First-principles data

aminated m-HfO2(001) (3.8 μ-NH2 and 3.8 μ-OH per nm²), reaction O-H* + HfCl4 → O-HfCl3* + HCl, lateral cell area: 1.06 nm² by r2SCAN+rVV10 (remark: this method missed its lab check on barriers; the slab has a lower form) -> reaction barrier from the adsorbed state 1.17 eV, apparent barrier (transition state vs. separated reactants) -1.23 eV